{"formula": "Nb3MoAl2C2 (11-20) surface", "sg": "P3m1", "case": "7.7 Å thick film", "xc": "r²SCAN", "surface energy σ [J m⁻²]": 2.68}
{"formula": "CrWCN", "sg": "P3m1", "case": "(11-20) surface, 4.2 Å film", "xc": "SCAN+rVV10", "remark": "doubtful: it includes the strain energy of another functional's geometry", "surface energy σ [J m⁻²]": 3.50}
{"formula": "HfRhCuZn", "sg": "F-43m", "case": "(110) surface, 4.4 Å film", "xc": "HSE06", "remark": "doubtful: it includes the strain energy of another functional's geometry", "surface energy σ [J m⁻²]": 1.59}
{"formula": "Ca3Mg2Al7", "sg": "C2/m", "case": "(100) surface, 13.8 Å film", "xc": "HSE06", "remark": "doubtful: it includes the strain energy of another functional's geometry", "surface energy σ [J m⁻²]": 0.85}
{"formula": "EuIn2Ir4Ge4 (001) surface", "sg": "I-42m", "case": "8.7 Å thick film", "xc": "PBEsol", "surface energy σ [J m⁻²]": 1.76}
{"formula": "Ta2WMo6", "sg": "C2/m", "case": "(110) surface, 8.4 Å film", "xc": "HSE06", "remark": "doubtful: it includes the strain energy of another functional's geometry", "surface energy σ [J m⁻²]": 3.52}
{"formula": "body-centered cubic vanadium metal (10-11) surface", "case": "10.2 Å thick film", "xc": "PBEsol", "surface energy σ [J m⁻²]": 2.66, "measured": "V (bcc, Im-3m): mean surface energy 2.5 J/m²"}
{"formula": "Ti2NiAl (100) surface", "sg": "I4/mmm", "case": "8.2 Å thick film", "xc": "optPBE-vdW", "remark": "doubtful: it includes the strain energy of another functional's geometry", "surface energy σ [J m⁻²]": 1.83}
{"formula": "MgCdZn4O6", "sg": "C2/m", "case": "(100) surface, 13.0 Å film", "xc": "WC", "remark": "doubtful: it includes the strain energy of another functional's geometry", "surface energy σ [J m⁻²]": 1.17}
{"formula": "W5Ag3", "sg": "Immm", "case": "(100) surface, 8.3 Å film", "xc": "EAM (force field)", "surface energy σ [J m⁻²]": 2.16}
{"formula": "TaWO4", "sg": "Pmn21", "case": "(100) surface, 8.3 Å film", "xc": "PBEsol", "remark": "doubtful: this method may have relaxed the cell to another structure than the given one", "surface energy σ [J m⁻²]": 1.55}
{"formula": "BaCaHgBi2", "sg": "Cmc21", "case": "(110) surface, 9.4 Å film", "xc": "HSE06", "remark": "doubtful: it includes the strain energy of another functional's geometry", "surface energy σ [J m⁻²]": 0.56}
{"formula": "ScInAl2N4", "sg": "C2/m", "case": "(010) surface, 7.6 Å film", "xc": "HSE06", "remark": "doubtful: it includes the strain energy of another functional's geometry", "surface energy σ [J m⁻²]": 2.54}
{"formula": "BaHOBr (010) surface", "sg": "Pnma", "case": "6.5 Å thick film", "xc": "HSE06", "surface energy σ [J m⁻²]": 0.31}
{"formula": "dilead trioxide (001) surface", "sg": "Pnma", "case": "11.7 Å thick film", "xc": "HSE06", "remark": "doubtful: the cells may differ in a second way, such as a distortion that only some of them made, so their differences needn't come from the stated change", "surface energy σ [J m⁻²]": 0.45}
{"formula": "Y4SiGeS2 (100) surface", "sg": "I-4m2", "case": "14.1 Å thick film", "xc": "PBEsol", "surface energy σ [J m⁻²]": 0.83}
{"formula": "EuZnSbF", "sg": "P4/nmm", "case": "(100) surface, 8.5 Å film", "xc": "PBEsol", "surface energy σ [J m⁻²]": 0.63}
{"formula": "Ba4N2HBr", "sg": "R-3m", "case": "(11-20) surface, 6.0 Å film", "xc": "HISS", "remark": "doubtful: it includes the strain energy of another functional's geometry", "surface energy σ [J m⁻²]": 0.58}
{"formula": "Ti4GaAlN2 (11-20) surface", "sg": "P-6m2", "case": "7.4 Å thick film", "xc": "PET-OMAD-S (machine-learned potential)", "surface energy σ [J m⁻²]": 2.36}
{"formula": "KNaTl2O2 (010) surface", "sg": "Cm", "case": "5.3 Å thick film", "xc": "HSE06", "surface energy σ [J m⁻²]": 0.32}
{"formula": "BaY4In5", "sg": "P4/mmm", "case": "(101) surface, 11.1 Å film", "xc": "PBEsol", "surface energy σ [J m⁻²]": 1.12}
{"formula": "Zn2SiO4", "sg": "I-42m", "case": "(100) surface, 7.1 Å film", "xc": "HSE06", "remark": "doubtful: it includes the strain energy of another functional's geometry", "surface energy σ [J m⁻²]": 0.92}
{"formula": "MgRh2Ni (100) surface", "sg": "I-4m2", "case": "3.7 Å thick film", "xc": "r²SCAN+rVV10", "surface energy σ [J m⁻²]": 1.95}
{"formula": "RuRh3 (311) surface", "sg": "Pm-3m", "case": "9.1 Å thick film", "xc": "MACE-MPA-0 (machine-learned potential)", "surface energy σ [J m⁻²]": 2.51}
{"formula": "CrAl12", "sg": "Im-3", "case": "(001) surface, 3.7 Å film", "xc": "r²SCAN", "surface energy σ [J m⁻²]": 1.15}
{"formula": "Rb2AgPS4 (100) surface", "sg": "P-1", "case": "11.5 Å thick film", "xc": "HSE06", "surface energy σ [J m⁻²]": 0.22}
{"formula": "Sr2GaSbP (010) surface", "sg": "P21/m", "case": "4.4 Å thick film", "xc": "HSE06", "remark": "doubtful: it includes the strain energy of another functional's geometry", "surface energy σ [J m⁻²]": 0.63}
{"formula": "In2AsSb", "sg": "P4/nmm", "case": "(100) surface, 11.3 Å film", "xc": "HSE06", "remark": "doubtful: it includes the strain energy of another functional's geometry", "surface energy σ [J m⁻²]": 0.34}
{"formula": "Ba2GeNAs (010) surface", "sg": "P21/m", "case": "6.3 Å thick film", "xc": "r²SCAN", "surface energy σ [J m⁻²]": 0.46}
{"formula": "Au8Ga2Sb (110) surface", "sg": "C2/m", "case": "7.5 Å thick film", "xc": "rev-vdW-DF2", "remark": "doubtful: it includes the strain energy of another functional's geometry", "surface energy σ [J m⁻²]": 0.75}
{"formula": "Rb2TeO2F4", "sg": "C2/m", "case": "(110) surface, 10.4 Å film", "xc": "HSE06", "surface energy σ [J m⁻²]": 0.15}
{"formula": "Li2AgAsS4", "sg": "I-42m", "case": "(100) surface, 8.3 Å film", "xc": "GAM", "remark": "doubtful: it includes the strain energy of another functional's geometry", "surface energy σ [J m⁻²]": 0.47}